DFT results

| formula | symmetry | system | functional | remark | result |
|---|---|---|---|---|---|
| outward hopping of O atoms at the NiSi(010) surface with Ni/Si termination | - | axis convention b < a < c, θ(O) = 1.7 nm⁻², hop from the preferred site 0–2.15 Å deep to the preferred adsorption site | r2SCAN+rVV10 on rescaled rev-vdW-DF2 geometries | not checked against measurements; a whole plane shifted sideways, so it may depend on the slab's size; a lower route may have been missed | overall classical barrier height (ZPE excluded) 0.57 eV |
| clean Mo(110) | - | band of the C-H stretch of CH bonded to two C and three Mo (mixed with the C-H stretch of CH bonded to two C, Mo and Pt; the higher in wavenumber of 2 such; one mode per cell) at the reacting site after the step Pt(MeCp)Me3 → Pt(MeCp)Me2* + Me*, in-plane cell area of 1.1 nm² | PBEsol | other bonds also changed, which the equation doesn't show; the product may have lower forms | bond length averaged over the stretching bonds 1.108 Å |
| wurtzite aluminum nitride | P6₃mc | Hf_Al-V_Al associate, charge 0, spin 1, about Cs symmetry, nucleus: N with 4 Al at 1.89 to 1.90 Å, 2.9 Å from the atom with the most spin, mean of 2 alike | PBEsol on HSE06 geometries | - | isotropic part of the nitrogen-14 hyperfine tensor 1.48 MHz; ¹⁴N anisotropic hyperfine constant b (A∥ = a + 2b) 1.40 MHz; CQ(¹⁴N) 0.11 MHz; integrated spin magnetization in the atom's Voronoi volume 0.051 electrons |
| amorphous ternary oxide containing indium and gallium in a mole ratio of 1 to 2 | - | In atom (bonded to 6 O; to 5 O without the defect; 3.14 Å from the defect) at an O vacancy (charge +2; the missing O was bonded to 2 In and 1 Ga; nearest metals In at 2.1 Å, Ga at 2.2 Å, In at 2.5 Å, In at 2.9 Å and In at 3.1 Å) | r2SCAN | not checked against measurements; a learned potential made the glass; includes a lasting rearrangement of the glass; without the cell's charged background, about 0.2 eV higher per unit of positive charge; with the core hole its sign may differ | initial-state contribution to the In 1s binding energy shift from the average over In atoms in the defect-free film -0.33 eV; initial-state contribution to the In 1s binding energy shift, referenced to the same atom with no defect present -0.24 eV |
| diamond-cubic germanium | - | I_Ge defect, defects of charge +1 at 1×10²⁰ cm⁻³, 300 K, single-mode relaxation time approximation, no scattering by free electrons or holes | HSE06 (partly with r2SCAN force constants) + T-matrix and Boltzmann transport | the same calculation in r2SCAN missed its lab check on dopants that give free carriers; rough, as its electronic state depends on the k-points; the force constants are rough | vibrational frequency below which modes carry 50% of the phonon heat flux 0.86 THz; phonon mean free path at 50% cumulative thermal conductivity 980 nm |
| CHC* on O-precovered Rh(211), 19.7 O nm⁻² | - | in-plane cell area 1.07 nm² | rev-vdW-DF2 | the surface itself rearranges; the layer rearranges into a higher form than its reference, and a lower one may exist; an adsorbed state may be short-lived; may include a further rebuilding of the surface | Bader charge on the adsorbate (net) -0.25 e; ΔΦ (after minus before adsorption) -0.12 eV; upper end of the adsorbate's harmonic vibrational spectrum 3002 1/cm |
| vapor-phase conversion of Pt(CH₃)₂(CO) into Pt(C₂H₅)(CH₃)₂I(CO) via CH₃CH₂I oxidative addition | - | - | transition-state theory with Eckart tunneling on ωB97M-V//ωB97X-D3(BJ) | this method missed its lab check on rates; may be far slower at low pressure; backside and radical paths weren't searched | common logarithm of the limiting high-pressure reaction probability per collision at 100 °C -11.3; common logarithm of the limiting high-pressure reaction probability per collision at 200 °C -10.2; common logarithm of the limiting high-pressure reaction probability per collision at 300 °C -9.5; common logarithm of the limiting high-pressure reaction probability per collision at 400 °C -8.9 |
| ferroelectric orthorhombic hafnia | - | Sc_Hf-V_O associate, charge +2, spin 1/2, on the O site with 3 Hf at a mean 2.10 Å, about C1 symmetry, nucleus: O with 3 Hf at 2.03 to 2.26 Å, 2.54 Å from the atom with the most spin | DD-PBE0 on HSE06 geometries | the electron may be partly the host's own | ¹⁷O Fermi contact term -16.0 MHz; anisotropic ¹⁷O hyperfine coupling constant b (A∥ = a + 2b) -19.9 MHz; integrated spin magnetization in the atom's Voronoi volume 0.117 electrons |